transition-state theory on r²SCAN+rVV10 run on clean (110) facet of W, (cyclopentadienyl)tris(dimethylamido)hafnium adsorbed on a full inhibitor layer of butyl(dimethylamino)dimethylsilane (bound by SiMe2(nBu)(NMe2) → SiC8H20N* + ½ H2; 2.0 per nm²), lateral cell area 1.48 nm², under 10 Pa of gas (remark: not checked against measurements; with estimated vibrations) finished: log10(θ) at adsorption-desorption equilibrium for the intact molecule, 250 °C, reactions ignored = -6.6
transition-state theory on optB88-vdW//r²SCAN+rVV10 run on amorphous Al2O3 with 7.2×10¹⁴ OH/cm², bis(ethylbenzene)molybdenum adsorbed on a full inhibitor layer of acetylacetone (enol) (bound by Hacac + OH* → C5H7O2* + H2O; 3.6 per nm²), lateral cell area 1.11 nm², under 10 Pa of gas (remark: not checked against measurements; crowded by its periodic images; one patch of a glass that a learned potential made; the slab has a lower form; with estimated vibrations) finished: log10(θ) at adsorption-desorption equilibrium for the intact molecule, 250 °C, reactions ignored = -4.4
transition-state theory on rev-vdW-DF2//r²SCAN+rVV10 run on amorphous Si3N4 with surface densities of 4.3 NH2 and 4.3 NH per nm², tricarbonyl(trimethylenemethane)ruthenium adsorbed on a full inhibitor layer of trichloro(propyl)silane (bound by Si(nPr)Cl3 + H* → SiC3H7Cl2* + HCl; 2.6 per nm²), less one molecule per cell,, lateral cell area 1.16 nm², under 10 Pa of gas (remark: not checked against measurements; one patch of a glass that a learned potential made; the slab has a lower form; with estimated vibrations) finished: log10(θ) at adsorption-desorption equilibrium for the intact molecule, 250 °C, reactions ignored = -10.3
transition-state theory on r²SCAN+rVV10 run on amorphous SiO2 with 4.1×10¹⁴ OH/cm², 1-octanethiol adsorbed, lateral cell area 2.90 nm², under 10 Pa of gas (remark: not checked against measurements; one patch of a glass that a learned potential made; the slab has a lower form) finished: log10(θ) at adsorption-desorption equilibrium for the intact molecule, 250 °C, reactions ignored = -5.2
transition-state theory on r²SCAN+rVV10 run on bare Mo(110), MoOCl4 adsorbed on a full inhibitor layer of acetic acid (bound by AcOH → C2H3O* + O* + ½ H2; 3.9 per nm²), less one molecule per cell,, 1.54 nm² cell, gas at 10 Pa (remark: not checked against measurements; with estimated vibrations) finished: log10(θ) at adsorption-desorption equilibrium for the intact molecule, 400 °C, reactions ignored = 0.0
transition-state theory on ωB97M-V//r²SCAN+rVV10 run on amorphous HfO2 with 6.7×10¹⁴ OH/cm², H2O adsorbed on a full inhibitor layer of trimethoxy(propyl)silane (bound by Si(nPr)(OMe)3 + H* → SiC5H13O2* + CH4O; 2.5 per nm²), lateral cell area 1.19 nm², under 10 Pa of gas (remark: r2SCAN+rVV10 missed its lab check on layers' densities and losses; one patch of a glass that a learned potential made) finished: log10(θ) at adsorption-desorption equilibrium for the intact molecule, 250 °C, reactions ignored = -5.5
transition-state theory on rev-vdW-DF2//r²SCAN+rVV10 run on bare TiN(100) slab, chlorotrimethylsilane adsorbed, lateral cell area 1.16 nm², under 10 Pa of gas (remark: not checked against measurements; its electronic state is in doubt) finished: log10(θ) at adsorption-desorption equilibrium for the intact molecule, 250 °C, reactions ignored = -7.3
transition-state theory on optB88-vdW//r²SCAN+rVV10 run on clean (0001) facet of Ru, bis(ethylcyclopentadienyl)ruthenium adsorbed on a full inhibitor layer of ethanethiol (bound by EtSH → C2H5S* + ½ H2; 6.3 per nm²), less one molecule per cell,, lateral cell area 1.57 nm², under 10 Pa of gas (remark: not checked against measurements; with estimated vibrations) finished: log10(θ) at adsorption-desorption equilibrium for the intact molecule, 250 °C, reactions ignored = -7.7
transition-state theory on HSE06-D3(BJ)//r²SCAN+rVV10 run on Si(100)-(2×1) with two Cl per dimer, one on each dimer atom, BCl3 adsorbed, lateral cell area 1.18 nm², under 10 Pa of gas (remark: not checked against measurements) finished: log10(θ) at adsorption-desorption equilibrium for the intact molecule, 250 °C, reactions ignored = -9.2
transition-state theory on rev-vdW-DF2//r²SCAN+rVV10 run on bare C54 TiSi2(001) surface, tetrakis(dimethylamido)hafnium adsorbed on a full inhibitor layer of 3-hexyne (bound by hexyne → C6H9* + H*; 2.6 per nm²), less one molecule per cell,, lateral cell area 1.57 nm², under 10 Pa of gas (remark: not checked against measurements; the slab has a lower form; with estimated vibrations) finished: log10(θ) at adsorption-desorption equilibrium for the intact molecule, 250 °C, reactions ignored = -4.8
transition-state theory on optB88-vdW//r²SCAN+rVV10 run on amorphous WO3 with 4.1 OH per nm² (a model of tungsten's native oxide), bis(ethylcyclopentadienyl)ruthenium adsorbed on a full inhibitor layer of trimethoxy(propyl)silane (bound by Si(nPr)(OMe)3 + H* → SiC5H13O2* + CH4O; 2.0 per nm²), 1.46 nm² cell, gas at 10 Pa (remark: not checked against measurements; one patch of a glass that a learned potential made; with estimated vibrations) finished: log10(θ) at adsorption-desorption equilibrium for the intact molecule, 250 °C, reactions ignored = -4.7
transition-state theory on rev-vdW-DF2//r²SCAN+rVV10 run on clean (0001) facet of Co, MoCl5 adsorbed on a full inhibitor layer of acetylacetone (enol) (bound by Hacac → C5H7O2* + ½ H2; 2.7 per nm²), less one molecule per cell,, lateral cell area 1.47 nm², under 10 Pa of gas (remark: not checked against measurements; the inhibitors move aside, over an unknown barrier; with estimated vibrations) finished: log10(θ) at adsorption-desorption equilibrium for the intact molecule, 400 °C, reactions ignored = 0.0
transition-state theory on r²SCAN+rVV10 run on bare Cu(111), tricarbonyl(trimethylenemethane)ruthenium adsorbed on a full inhibitor layer of 1,3-dimethylimidazol-2-ylidene (bound by IMe → C5H7N2* + ½ H2; 3.4 per nm²), less one molecule per cell,, 1.48 nm² cell, gas at 10 Pa (remark: not checked against measurements; with estimated vibrations) finished: log10(θ) at adsorption-desorption equilibrium for the intact molecule, 250 °C, reactions ignored = -8.9
transition-state theory on HSE06-D3(BJ)//r²SCAN+rVV10 run on hydroxylated m-ZrO2(-111) with 4.5 bridging OH/nm², HfCl4 adsorbed on a full inhibitor layer of butanethiol (bound by BuSH + OH* → C4H9S* + H2O; 3.0 per nm²), lateral cell area 1.33 nm², under 10 Pa of gas (remark: not checked against measurements; with estimated vibrations) finished: log10(θ) at adsorption-desorption equilibrium for the intact molecule, 250 °C, reactions ignored = 0.0
transition-state theory on ωB97M-V//r²SCAN+rVV10 run on amorphous TiO2 with 4.1 OH per nm², HfCl4 adsorbed on a full inhibitor layer of trimethoxy(propyl)silane (bound by Si(nPr)(OMe)3 + H* → SiC5H13O2* + CH4O; 2.0 per nm²), 1.46 nm² cell, gas at 10 Pa (remark: not checked against measurements; it binds more strongly between the inhibitors; one patch of a glass that a learned potential made; with estimated vibrations) finished: log10(θ) at adsorption-desorption equilibrium for the intact molecule, 250 °C, reactions ignored = 0.0